{"formula": "GaN (gallium(III) nitride)", "case": "F–B defect pair (F_i–B_Ga), charge -1, C3v symmetry, local vibrational mode: the 7th highest of 7, in a phonon gap", "xc": "r²SCAN", "proportion of the vibrational mode's kinetic energy carried by an N neighbour 1.63 Å away from the B of the defect (greater share of 2 such neighbours)": 0.04, "mode kinetic energy fraction on N at 1.63 Å from the defect B atom (lower value of 2 such neighbors)": 0.04, "fractional contribution of a nearby nitrogen atom to the kinetic energy of the mode (3rd highest of 3 such contributions)": 0.02, "angle of the mode eigenvector to the crystallographic c axis at the defect's fluorine atom [deg]": 0}
{"formula": "monoclinic hafnia", "sg": "P21/c", "case": "vacancy–Si defect pair (VHf–SiHf), charge -3, C1 symmetry, local vibrational mode: the 2nd highest of 3, mainly a stretch of O-Si", "xc": "r²SCAN", "mode kinetic energy fraction on O at 1.59 Å from the defect's Si": 0.57, "fraction of the mode's kinetic energy localized on the defect's Si atom": 0.21, "mode kinetic energy fraction on O at 1.58 Å from the defect's Si": 0.19}
{"formula": "InP (indium(III) phosphide)", "case": "P–Be defect pair (PIn–BeIn), charge -1, Cs symmetry, local vibrational mode: the highest of 13 found about its light atoms", "xc": "r²SCAN", "remark": "further local modes may be missing; the cell may be too small", "fraction of the mode's kinetic energy localized on the defect's Be atom": 0.82, "higher of the kinetic energy distribution (KED) fractions for the 2 phosphorus atoms 2.24 Å from the defect's beryllium": 0.09, "fraction of the mode's kinetic energy on a P atom 2.24 Å from the defect's Be atom (smaller fraction of 2 such atoms)": 0.06, "angular deviation from ⟨110⟩ of the motion of the beryllium atom in the defect [deg]": 14}